Computed values

At the r²SCAN+rVV10 level, VSe2 (P63/mmc, #194) shows a λ at the reflectance dip of 460 nm and a reflectivity at the dip wavelength of 32 %.

At the r²SCAN+rVV10 level, C16H17NO3S2 (P-1) shows a minimum C–H interatomic distance of 1.08 Å, a minimum C–O interatomic distance of 1.22 Å, a minimum C–N interatomic distance of 1.33 Å, a smallest carbon–carbon separation d_min of 1.36 Å and a minimum C–S interatomic distance of 1.67 Å.

According to DFT (r2SCAN), ThCr2Si2-type Co2PuSi2 has a N(EF) including spin-orbit coupling of 0.26 per eV per atom.

At the r²SCAN+rVV10 level, (C8H6O4)(C4H4N2) (P-1) shows a VB1–VB2 splitting of 0.43 eV.

According to r²SCAN+rVV10, LiCl2 (P-1, #2) has an average volume per atom of 21 Å³/atom.

According to r²SCAN+U, NpHgNaBr6 (P312, #149) has a minimum Hg–Br interatomic distance of 2.85 Å, a minimum Np–Br interatomic distance of 2.91 Å and a minimum Na–Br interatomic distance of 2.93 Å.

According to DFT (r2SCAN), ordered Mg0.125Zn0.875O (P3m1, #156) has a bulk/shear modulus ratio of 3.41, a longitudinal acoustic velocity of 6.17 km s⁻¹, a transverse speed of sound of 2.83 km s⁻¹, a mean sound velocity vm of 3.19 km s⁻¹, a Debye temp. of 417 K and an amorphous limit of the lattice thermal conductivity of 1.3 W/mK.

At the DFT (r2SCAN) level, BaLi2GeSe2S2 (C2, #5) shows a minimum Ge–S interatomic distance of 2.22 Å, a minimum Ge–Se interatomic distance of 2.36 Å, a minimum Li–S interatomic distance of 2.50 Å and a minimum Ba–S interatomic distance of 3.23 Å.